DFT results

- In3Al3N2P4 (P3m1): MACE-MPA-0 (machine-learned potential) (remark: without LO-TO splitting) top optical phonon 643 cm⁻¹
- Cd4 K1 P3 (R-3m, no. 166), +3% biaxial strain in the (0001) plane, other dimensions held: PBEsol (remark: without LO-TO splitting) top optical phonon 267 cm⁻¹
- O8 Ti3 Zr1 (Cmmm, no. 65), +4.5% shear strain between [100] and [010]: GFN1-xTB (tight binding) (remark: without LO-TO splitting) top optical phonon 679 cm⁻¹
- Mg1 O2 Zn1 (P3m1, no. 156), -1% biaxial strain in the (10-10) plane: r2SCAN (remark: without LO-TO splitting) top optical phonon 678 cm⁻¹
- PtS, sheet: SevenNet-0 (machine-learned potential) (remark: without LO-TO splitting) top optical phonon 300 cm⁻¹
- Ga1 Se1, nanosheet: PBEsol (remark: without LO-TO splitting) top optical phonon 313 cm⁻¹
- GaTe, sheet, +2.4% biaxial strain in its plane: LDA (remark: without LO-TO splitting) top optical phonon 285 cm⁻¹
- CaBr2 (Pnnm), on the lattice of CaCl2: r2SCAN+D4 (remark: without LO-TO splitting) top optical phonon 255 cm⁻¹
- Al2 N5 Sc2 Y1 (R3m, no. 160): PBE (remark: without LO-TO splitting) top optical phonon 690 cm⁻¹
- O3 Sn1 Zr1 (R3m, no. 160), -0.5% biaxial strain in the (0001) plane: r2SCAN (remark: without LO-TO splitting) top optical phonon 597 cm⁻¹
- SrPbSn2O6 (P4/mmm): PBE (remark: without LO-TO splitting) top optical phonon 703 cm⁻¹
- Al2 Ga1 N4 Sc1 (Pm, no. 6): PET-MAD-S 1.6 (machine-learned potential) (remark: without LO-TO splitting) top optical phonon 742 cm⁻¹